Calculated properties

Within SevenNet-0 (machine-learned potential), AlAsO$_4$ (space group I4$_1$/amd) is found to have a lowest optical phonon frequency at Γ (imaginary shown as negative) of -133.4 1/cm.
O$_4$SnZr (space group Cmmm) was studied in HSE06, where its lowest optical phonon frequency at Γ (imaginary shown as negative) equals 133.8 1/cm.
Within HISS, TiGaSi (space group Cmcm) is found to have a lowest optical phonon frequency at Γ (imaginary shown as negative) of 111.2 1/cm.
BrIIn$_2$S$_2$ (space group Cm) was studied in rVV10, where its lowest optical phonon frequency at Γ (imaginary shown as negative) equals 27.71 1/cm.